Computed values

formula & space group & theory & bulk modulus K [GPa] & observed \\
\hline
Sr$_2$Tl$_2$O$_5$ & Cmc2$_1$, #36 & DFT (r2SCAN) & 90 & - \\
Fe$_2$Mn$_3$ & R$\bar{3}$m, #166 & DFT (r2SCAN) & 100 & - \\
NaSrAs & P-62m & r2SCAN+rVV10 & 39 & - \\
ordered Zr$_{0.5}$Ti$_{0.5}$Cr$_2$ & P$\bar{3}$m1, #164 & DFT (r2SCAN) & 120 & - \\
Hg2Ge2AsP3 & C2 & DFT (r2SCAN) & 71 & - \\
BeHgS$_2$ & I$\bar{4}$2d, #122 & DFT (r2SCAN) & 76 & - \\
Fe5Ni3 & Cmmm & DFT (r2SCAN) & 180 & - \\
MgCdFe4O8 & R3m & r2SCAN+U & 172 & - \\
BaPtSi & P213 & DFT (r2SCAN) & 81 & - \\
Mn$_4$YP$_2$ & P4$_2$/mnm, #136 & DFT (r2SCAN) & 88 & - \\
Cu$_{12}$Ni$_5$Sr$_2$ & R$\bar{3}$m, #166 & DFT (r2SCAN) & 114 & - \\
V2SiO5 & Fddd & r2SCAN+U & 200 & - \\
BiLa$_3$O$_7$ & Cmcm, #63 & DFT (r2SCAN) & 135 & - \\
Mg2Ge & P63/mmc & DFT (r2SCAN) & 56 & Mg2Ge (Fm-3m): bulk modulus 54.6 GPa (Voigt average from measured stiffnesses) \\
MnBa$_2$TeO$_6$ & Fm$\bar{3}$m, #225 & r2SCAN+U & 128 & - \\
Ni$_2$O$_5$S & I4$_1$/amd, #141 & r2SCAN+U & 142 & - \\